Within mBJ, CuGeSiP3 [Cm] is found to have a calculated Eg^dir − Eg (mBJ) of 0.05 eV.
Within mBJ, SrCaLaBiO6 [Pc] is found to have a calculated Eg^dir − Eg (mBJ) of 0.20 eV.
Within mBJ, AgBO2 (silver metaborate) [Cc] is found to have a calculated Eg^dir − Eg (mBJ) of 0.04 eV.